DFT results

Task: estimate the r2SCAN+rVV10 result for a sheet of 1T-TaS2 (3L).
Answer: electronic density of states near the Fermi level (within about 0.2 eV) 0.466 states/eV per atom

Task: estimate the PBE+rVV10L result for a sheet of ZrSnS2Se2 (space group P2/m) (2 layers) (remark: doubtful).
Answer: electronic density of states near the Fermi level (within about 0.2 eV) 0.143 states/eV per atom

Q: What does GGA-PBE give for NbTiO4 (space group Cmmm, No. 65)?
A: The electronic density of states near the Fermi level (within about 0.2 eV) is 0.599 states/eV per atom.

Task: estimate the GGA-PBE result for the (110) surface of FeCo3 (space group Pmmm) (8.0 Å film).
Answer: electronic density of states near the Fermi level (within about 0.2 eV) 1.056 states/eV per atom, spin polarization P close to the Fermi level -58.26 % and maximum site-projected spin moment 2.628 Bohr magnetons

Q: What does DFT-LDA give for the (110) surface of β-Sn (space group I41/amd) (8.2 Å film) (remark: doubtful)?
A: The electronic density of states near the Fermi level (within about 0.2 eV) is 0.671 states/eV per atom.

Task: estimate the vdW-DF2 result for the (100) surface of WGeSi (space group Cmmm) (4.7 Å film).
Answer: electronic density of states near the Fermi level (within about 0.2 eV) 0.696 states/eV per atom

Q: What does GGA-PBEsol give for BiMn(10-10) surface (space group P6_3/mmc, No. 194) (7.3 Å slab)?
A: The electronic density of states near the Fermi level (within about 0.2 eV) is 0.524 states/eV per atom, the spin polarization P close to the Fermi level is -7.27 % and the maximum site-projected spin moment is 3.534 Bohr magnetons.

Task: estimate the GGA-PBE result for LiPd3(111) surface (space group Pm-3m, No. 221) (9.0 Å slab).
Answer: electronic density of states near the Fermi level (within about 0.2 eV) 1.128 states/eV per atom

Task: estimate the r²SCAN result for VZrP(001) surface (space group Pnma, No. 62) (11.7 Å slab).
Answer: electronic density of states near the Fermi level (within about 0.2 eV) 0.710 states/eV per atom

Q: What does r2SCAN+D3(BJ)-ATM give for RuSc3C4 (space group Immm, No. 71)?
A: The electronic density of states near the Fermi level (within about 0.2 eV) is 0.316 states/eV per atom.

Task: estimate the DFT-LDA result for Nb3Au2 (space group I4/mmm).
Answer: electronic density of states near the Fermi level (within about 0.2 eV) 0.686 states/eV per atom

Task: estimate the GGA-PBEsol result for a (10-10) film of CrFe2 (about 10 Å thick ({211} on the underlying cubic axes), with Ru for the outermost Fe) (remark: doubtful).
Answer: electronic density of states near the Fermi level (within about 0.2 eV) 1.087 states/eV per atom, spin polarization P close to the Fermi level -6.68 % and maximum site-projected spin moment 1.921 Bohr magnetons